According to HSE06, Cu2InAlS3Se (P1) has a calculated band gap of 1.93 eV. At the optB88-vdW level, TaRuNiCu intermetallic (I$\bar{4}$m2) shows a formation energy of -0.17 eV/atom. At the rev-vdW-DF2 level, TaAl3 (Pm-3m) shows a lowest optical phonon at the zone centre (negative if imaginary) of 190.2 cm⁻¹. According to vdW-DF-C09, AlIn$_2$NAs$_2$ (P3m1) has a density of states within about 0.2 eV of the Fermi level of 0.114 states/eV per atom.